KGa(CO3)2 (space group R-3) | r2SCAN meta-GGA | V/N: 11.9 Å³ per atom
MgTeO3·6H2O (space group R3) | r²SCAN+rVV10 | V/N: 8.8 Å³ per atom
Nb2PdPt3 (space group Pmm2) | r2SCAN meta-GGA | V/N: 15.8 Å³ per atom
EuMgZnN2 (space group P3m1) | r2SCAN meta-GGA | V/N: 13.4 Å³ per atom
Ra2SiPo2S2 (space group P21/m) | r²SCAN+rVV10 | V/N: 34.5 Å³ per atom
Ru4Pt3 (space group I4/mmm) | r2SCAN meta-GGA | V/N: 14.3 Å³ per atom
Mg4PdZn2 (space group R-3m) | r2SCAN meta-GGA | V/N: 18.5 Å³ per atom
FrSrAsO4 (space group P21/m) | r2SCAN meta-GGA | V/N: 20.5 Å³ per atom
Eu5O4(SeO3)2Br3 (space group C2/m) | r2SCAN meta-GGA | V/N: 17.6 Å³ per atom
Na2ZnSi2S6 (space group Cc) | r2SCAN meta-GGA | V/N: 22.3 Å³ per atom
ErPS (space group Pnma) | r2SCAN meta-GGA | V/N: 19.3 Å³ per atom
BaBi4Cu3O12 (space group Im-3) | r²SCAN+U | V/N: 13.5 Å³ per atom
Sn3Sb4 (space group R-3m) | r²SCAN+rVV10 | V/N: 29.2 Å³ per atom
RhPtCu6 (space group P4/mmm) | r2SCAN meta-GGA | V/N: 12.3 Å³ per atom
rubidium tetratitanate (space group C2/m) | r2SCAN meta-GGA | V/N: 14.0 Å³ per atom
Ag2AlF6 (space group P21/c) | r2SCAN meta-GGA | V/N: 14.0 Å³ per atom
Y3AlVS7 (space group P63) | r2SCAN meta-GGA | V/N: 20.6 Å³ per atom
MgCo2Ga (space group P4/mmm) | r2SCAN meta-GGA | V/N: 13.1 Å³ per atom
Ba2PtSe (space group P4/mmm) | r²SCAN+rVV10 | V/N: 34.1 Å³ per atom
V6IrPd (space group Pm-3) | r2SCAN meta-GGA | V/N: 13.5 Å³ per atom
NaScVF6 (space group P42nm) | r²SCAN+U | V/N: 13.1 Å³ per atom
Ca2Mg3Zn (space group R-3m) | r2SCAN meta-GGA | V/N: 25.9 Å³ per atom
CsAgPdCl6 (space group P312) | r²SCAN+rVV10 | V/N: 31.8 Å³ per atom
La3Pd3Au (space group C2/m) | r2SCAN meta-GGA | V/N: 24.6 Å³ per atom